{"compound": "monolayer of MoS2", "system": "one impact of a neutral 5 eV Cl atom, incident along the normal, on a line that passes 1.44 Å from S at the top and 1.89 Å from S at the top, slab at 0 K, depths below the host's highest atom, negative above it", "method": "r²SCAN molecular dynamics", "remark": "one trajectory, not a mean", "kinetic energy of the projectile (at 89.7 fs) [eV]": 1.96, "kinetic energy of the projectile (at 108.2 fs) [eV]": 2.14, "kinetic energy of the projectile (at 127.2 fs) [eV]": 1.89, "kinetic energy of the projectile (at 147.3 fs) [eV]": 1.74}
{"compound": "clean Pt(111) surface", "system": "one impact of a neutral 14.3 eV Xe atom, incident angle 45° (0° = normal), undeflected path 0.94 Å from one Pt and 1.90 Å from a second, both in the top layer, sample at 0 K, depths referenced to the topmost host atom, negative outward", "method": "r²SCAN molecular dynamics", "remark": "one trajectory, not a mean", "kinetic energy of the projectile (at 1.3 fs) [eV]": 14.37, "kinetic energy of the projectile (at 16.5 fs) [eV]": 14.40, "kinetic energy of the projectile (at 30.6 fs) [eV]": 14.43, "kinetic energy of the projectile (at 44.7 fs) [eV]": 14.32, "kinetic energy of the projectile (at 59 fs) [eV]": 13.52, "kinetic energy of the projectile (at 74 fs) [eV]": 11.53}
{"compound": "graphite(0001)", "system": "one impact of a neutral 14 eV Ar atom, incident at 60° from the normal, on a line that passes 1.62 Å from C at the top and 0.99 Å from C at the top, slab at 0 K, depths below the host's highest atom, negative above it", "method": "r²SCAN molecular dynamics", "remark": "one trajectory, not a mean", "kinetic energy of the projectile (at 51.2 fs) [eV]": 9.76, "kinetic energy of the projectile (at 70.5 fs) [eV]": 9.38, "kinetic energy of the projectile (at 89.8 fs) [eV]": 9.43, "kinetic energy of the projectile (at 109 fs) [eV]": 9.48, "kinetic energy of the projectile (at 128.2 fs) [eV]": 9.48}
{"compound": "F-terminated Si(100)-(2×1) (one F per dimer atom)", "system": "one impact of a neutral 5 eV Cl atom, incident along the normal, on a line that passes 1.31 Å from Si 2.5 Å below the top and 0.63 Å from Si 3.9 Å below the top, slab at 0 K, depths below the host's highest atom, negative above it", "method": "r²SCAN molecular dynamics", "remark": "the total energy wasn't well conserved; one trajectory, not a mean", "kinetic energy of the projectile (at 73.8 fs) [eV]": 5.18, "kinetic energy of the projectile (at 86.4 fs) [eV]": 3.65, "kinetic energy of the projectile (at 97.7 fs) [eV]": 1.88, "kinetic energy of the projectile (at 106.5 fs) [eV]": 1.14, "kinetic energy of the projectile (at 175.5 fs) [eV]": 0.70, "kinetic energy of the projectile (at 229.5 fs) [eV]": 0.87}